Computed values

HSE run on InGa₂AlO₆ (indium gallium aluminum oxide) (space group R-3, No. 148) finished: computed largest energy gap near the Fermi level = 4.400 eV, computed electronic gap between occupied and empty levels = 4.400 eV
HSE run on Zr3GeO (space group Cmcm), (110) surface, 10.1 Å film finished: work function Φ = 3.60 eV
BLYP run on YCuBi₂ intermetallic (space group P4/nmm, No. 129), (100) surface, 6.7 Å thick film (remark: doubtful: it includes the strain energy of another functional's geometry) finished: E_surf = 0.42 J m-2
GGA-PBEsol run on BaSn₂O₃ (barium tin oxide) (space group Imma, No. 74), (001) surface, 10.3 Å thick film finished: E_surf = 0.29 J m-2
HSE run on ScHfPt₄Al₂ intermetallic (space group P-6m2, No. 187) finished: electronic DOS in a window of about ±0.4 eV centered on the Fermi energy = 0.382 states/eV per atom
HSE run on Ca₃Ag₂Al₉ intermetallic (space group C2/m, No. 12), Hg substituting for Al (Hg_Al) (8-fold site), sublattice concentration 1/18 finished: ΔE_sub = -0.16 eV
PBEsol+DMFT run on LaCo₂ intermetallic (space group P6/mmm, No. 191) finished: largest long-lived d-shell local moment in the paramagnetic state = 0.520 μB, largest equal-time local magnetic moment of any d shell = 1.517 μB
HSE run on BaSc2Pt2 (space group I4/mmm), neutral Sc-on-Pt antisite, 25-atom cell, from the pure elements (remark: doubtful: it includes the strain energy of another functional's geometry) finished: formation energy = 4.33 eV
GGA-PBEsol run on HgSSe₂Zn₂ (space group Imm2, No. 44), (010) surface, 4.0 Å thick film finished: E_surf = 0.28 J m-2
MS-B86bl run on TiCo₂Ga intermetallic (space group Fm-3m, No. 225) finished: electronic DOS in a window of about ±0.4 eV centered on the Fermi energy = 0.375 states/eV per atom, spin polarisation near the Fermi level = 82.87 %, largest atomic spin magnetic moment = 0.716 μB
r2SCAN+SOC run on TaW8Mo3 (space group C2/m), neutral Ta-on-Mo antisite (next to 2 Mo and 6 W), 36-atom cell finished: electronic DOS in a window of about ±0.4 eV centered on the Fermi energy = 0.409 states/eV per atom
r²SCAN run on Ba2YZrO6 (space group C2/m), neutral O vacancy (5-fold site), 30-atom cell finished: largest displacement magnitude among host-lattice atoms = 0.296 Å
HISS run on S₂Sb (space group C2/m, No. 12), freestanding sheet, thickness of 2 layers finished: computed direct gap Eg,dir = 2.867 eV
PET-OMat-S (machine-learned potential) run on MgScIrNi intermetallic (space group F-43m, No. 216) finished: bulk elastic modulus = 126 GPa
DFT-LDA run on Y2Sb (space group P4/nmm), (100) surface, 4.4 Å film finished: work function Φ = 3.41 eV
HSE run on Nb₈Ru intermetallic, (101)-cut slab, ~9 Å thick ({310} of the parent cubic lattice) finished: computed bandgap energy = 0.00 eV
r²SCAN run on C₂Ge₅Si₅Sn₂ (space group P1, No. 1), neutral C vacancy (V_C) (next to 3 Si and 1 Sn), simulation box of 28 atoms finished: electronic DOS in a window of about ±0.4 eV centered on the Fermi energy = 0.184 states/eV per atom
GGA-PBEsol run on Sc₂Cu₂Bi intermetallic (space group P4/mbm, No. 127), (101) surface, 5.0 Å thick film finished: work function Φ = 3.42 eV
MACE-MPA-0+D3(BJ) (machine-learned potential) run on H₄Hf₄I₄SeTe₃ (space group R3m, No. 160) finished: VRH shear modulus G = 25.23 GPa, Hill Young's modulus EH = 60.82 GPa, C11 = 120.8 GPa, C12 = 33.91 GPa, C13 = 3.28 GPa, C33 = 41.32 GPa
r²SCAN run on LaIrZn intermetallic (space group Pnma, No. 62) finished: electronic DOS in a window of about ±0.4 eV centered on the Fermi energy = 0.490 states/eV per atom
GGA-PBEsol run on layered perovskite distrontium ruthenate, (001) surface, 6.3 Å thick film finished: electronic DOS in a window of about ±0.2 eV centered on the Fermi energy = 0.510 states/eV per atom
DFT-LDA run on cobalt aluminide (space group P2₁3, No. 198) (remark: doubtful: it includes the strain energy of another functional's geometry) finished: formation energy per atom = -0.50 eV per atom [experimental value: CoAl (Pm-3m): formation enthalpy = -26.4 kcal/mol (298 K)]
r2SCAN+rVV10 run on Ti₂VAu intermetallic (space group P4₂/mmc, No. 131), Mn substituting for Ti (Mn_Ti), sublattice concentration 1/16 (remark: doubtful: it includes the strain energy of another functional's geometry) finished: ΔE_sub = 0.11 eV
HISS run on BaCa intermetallic (space group P4/nmm, No. 129), (101) surface, 8.3 Å thick film finished: electronic DOS in a window of about ±0.2 eV centered on the Fermi energy = 1.130 states/eV per atom